WC predicts that TaVO4 [Cmmm] has a density of states within about 0.2 eV of the Fermi level of 0.536 states/eV per atom, a spin polarisation near the Fermi level of 88.35 % and a largest spin moment on one atom of 1.541 μB.
PBE gives tetragonal rutile SnO2 (shear strain of +2.25% between the [100] and [001] directions) a lowest optical phonon at the zone centre (negative if imaginary) of 108.7 cm⁻¹.
HSE06@PBE predicts that a two-dimensional crystal of SnSO4 has an ionization potential of 8.77 eV.
PBEsol predicts that ordered Hf0.5Zr0.5GeO4 [P422] (ε_biax = -1.2% in the (001) plane) has a lattice constant a of 5.037 Å, a lattice constant c of 4.727 Å, a density of 7.519 g/cm³, a mean distance to the nearest neighbour of 1.854 Å, a shortest distance from Ge to its first shell of neighbours of 1.790 Å and a longest distance from Ge to its first shell of neighbours of 1.790 Å.
PBEsol gives AlCoCu2 [P-3m1] a density of states within about 0.4 eV of the Fermi level of 0.710 states/eV per atom and a largest spin moment on one atom of 1.702 μB.
LDA gives Ga2InPAs2 [P3m1] a lattice constant a of 4.011 Å, a lattice constant c of 9.896 Å, a density of 5.239 g/cm³ and a mean distance to the nearest neighbour of 2.418 Å.
PBE gives CoRh6Mn [P-6m2] (-1.2% [1-100] uniaxial strain) a density of states within about 0.2 eV of the Fermi level of 1.407 states/eV per atom, a spin polarisation near the Fermi level of -20.95 %, a largest spin moment on one atom of 3.014 μB, an energy relative to the unstrained cell of 1.941 meV/atom and a uniaxial stress, positive in tension of -3.754 GPa.
WC gives HfCo2 [Fd-3m] (on the lattice of TiCo2) a net magnetic moment of 0.00 μB per atom.
PBEsol predicts that PbSi5 [C2/m] has a mean distance from the Pb site to its 4 nearest neighbours of 2.623 Å.
PBEsol predicts that CoAl4 [I4/m] (+0.8% uniaxial strain along [001]) has a mean transverse strain of -0.235 %.
MACE-MPA-0 (machine-learned potential) predicts that Al2BiLa3O9 [P4/mmm] (remark: without LO-TO splitting) has a highest zone-center phonon frequency of 802 cm⁻¹.
In experiments on unstrained Ga2O3 (α, corundum, R-3c), the density is 6.4666 g/cm³. PBEsol gives Ga2O3 [Pbcn] (ε_biax = +1.2% in the (001) plane) a lattice constant a of 7.455 Å, a lattice constant b of 5.078 Å, a lattice constant c of 5.077 Å, a density of 6.478 g/cm³, a mean distance to the nearest neighbour of 1.949 Å and a shortest distance from Ga to its first shell of neighbours of 1.936 Å.
PBE predicts that Cu6TeSe5 [P3m1] (ε_biax = -2% in the (0001) plane) (remark: doubtful: the k-mesh, or the interpolation on it, may be too coarse) has a density of states within about 0.4 eV of the Fermi level of 0.357 states/eV per atom.
As measured, unstrained NaI (Fm-3m) has a density of 3.67 g/cm³ (nominal density). As measured, unstrained NaI (rock-salt (B1), Fm-3m) has a = 6.46 Å (298 K). PBEsol predicts that NaI [Fm-3m] (-1% biaxial strain in the (111) plane) has a lattice constant a of 6.383 Å, a density of 3.830 g/cm³, a mean distance to the nearest neighbour of 3.191 Å, a shortest distance from I to its first shell of neighbours of 3.191 Å, a longest distance from I to its first shell of neighbours of 3.191 Å and a strain normal to the (111) plane of 0.956 %.
MACE-MPA-0 (machine-learned potential) gives CaMgTi2P4 [P4/mmm] a shear modulus (Hill average) of 47.72 GPa, a Young's modulus (Hill average) of 120.0 GPa, an elastic constant C11 of 183.3 GPa, an elastic constant C12 of 24.56 GPa, an elastic constant C13 of 36.72 GPa and an elastic constant C33 of 178.1 GPa.
LDA predicts that InB3P4 [P-43m] has a formation energy of 0.01 eV per atom.
optB86b-vdW gives PbCo3Ti3Si2 [P-62m] a calculated band gap of 0.00 eV.
PBEsol gives ordered Hf0.25Zr0.5Ti0.25O2 [Cm] (-1.2% [100] uniaxial strain) an energy relative to the unstrained cell of 0.644 meV/atom and a uniaxial stress, positive in tension of -1.176 GPa.
MACE-MPA-0 (machine-learned potential) gives Sc2GaAs3 [Cmcm] (at 6 GPa) a volume of 22.4 Å³ per atom.
HSE06 gives a two-dimensional crystal of SnS2 an ionization potential of 7.37 eV.
optB88-vdW gives Sn4PbSe5 [I4/mmm] (ε_biax = -0.8% in the (001) plane) a volume of 28.7 Å³ per atom.
PBEsol predicts that Zr3Ge3N8 [Imm2] has a mean electron effective mass of 0.25 electron masses.
PBEsol gives NiVSb [F-43m] a longitudinal speed of sound in a polycrystal of 5.175 km/s, a transverse speed of sound in a polycrystal of 2.590 km/s and an elastic Debye temperature of 340.5 K.
PBEsol gives FeTeSe [Pmn21] (ε_biax = +2% in the (001) plane) a calculated smallest direct gap of 0.538 eV.
PBEsol predicts that AgCo2AlO4 [C2/m] has a formation energy of -1.05 eV per atom.
PBEsol predicts that HfZnCu2S4 [I-4] (uniaxially strained by +2% along [110], zero transverse strain) has a mean electron effective mass of 0.57 electron masses.
LDA predicts that CuCo2Ru [Imm2] (-4.5% [010] uniaxial strain) has a net magnetic moment of 0.56 μB per atom.
SevenNet-0 (machine-learned potential) gives Ba2CaFeO4 [Pmmm] a lowest optical phonon at the zone centre (negative if imaginary) of -147.1 cm⁻¹.
PBE predicts that CaF2-type Ga2Pt (ε_biax = +1.6% in the (001) plane) (remark: without LO-TO splitting) has a highest zone-center phonon frequency of 171 cm⁻¹.
PBEsol predicts that Sn4InPdY2 [P4/mmm] (+3% [110] uniaxial strain) has a density of states within about 0.2 eV of the Fermi level of 0.499 states/eV per atom, an energy relative to the unstrained cell of 3.967 meV/atom and a uniaxial stress, positive in tension of 1.885 GPa.
PET-MAD-S 1.6+D3(BJ) (machine-learned potential) predicts that SnHfCl8 [P2] has a formation energy of -1.66 eV per atom.
PBEsol predicts that Li3SbO3 [I-43m] has a formation energy of -1.83 eV per atom.